Computed values

* 2H-NbS2 [P6_3/mmc, no. 194]: r²SCAN+rVV10 density 4.45 g/cm³, energy above competing phases -2 meV/atom; vs experiment: density = 4.41 g/cm³ (hexagonal)
* LiCrC2O6 [R-3, no. 148]: r2SCAN density 3.30 g/cm³, energy above competing phases -48 meV/atom, cohesive energy 5.61 eV/atom
* Co2LaH6 [Cmmm, no. 65]: r2SCAN density 5.66 g/cm³, energy above competing phases 53 meV/atom, cohesive energy 3.41 eV/atom
* Y3Ir7B2 [R-3m]: r2SCAN density 14.41 g/cm³, energy above competing phases 32 meV/atom, cohesive energy 7.02 eV/atom, states at Fermi level 0.85 per eV per atom
* Ir2Ba4O9 [P-3m1, no. 164]: r2SCAN density 7.50 g/cm³, energy above competing phases 25 meV/atom, cohesive energy 5.27 eV/atom, states at Fermi level 0.17 per eV per atom
* Tl3Eu [P6_3/mmc, no. 194]: r2SCAN density 11.07 g/cm³, energy above competing phases 8 meV/atom, cohesive energy 2.44 eV/atom, states at Fermi level 0.68 per eV per atom
* Co3MnGe2 [P-3m1, no. 164]: r2SCAN density 8.90 g/cm³, energy above competing phases 52 meV/atom, cohesive energy 4.34 eV/atom, states at Fermi level 0.32 per eV per atom
* BaGe7P12 [R-3, no. 148]: r2SCAN density 3.60 g/cm³, energy above competing phases 369 meV/atom, cohesive energy 3.34 eV/atom
* zinc-blende InP [F-43m, no. 216]: r²SCAN+rVV10 density 4.75 g/cm³, energy above competing phases -251 meV/atom, cohesive energy 3.45 eV/atom; vs experiment: density = 4.79 g/cm³ (theoretical density), cohesive energy = 3.36 eV per atom (four-coordinate structure)
* Hf2Co21B6 [Fm-3m]: r2SCAN density 9.45 g/cm³, energy above competing phases 44 meV/atom, cohesive energy 5.36 eV/atom, states at Fermi level 0.95 per eV per atom
* GeSeS [I2_12_12_1, no. 24]: r2SCAN density 3.87 g/cm³, energy above competing phases 10 meV/atom, cohesive energy 3.47 eV/atom; vs experiment: GeSeS (β): density = 3.6 g/cm³ (phase obtained by shock compression)
* Y2Co2Al [Immm], no spin: r2SCAN density 5.84 g/cm³, cohesive energy 4.49 eV/atom, states at Fermi level 0.846 per eV per atom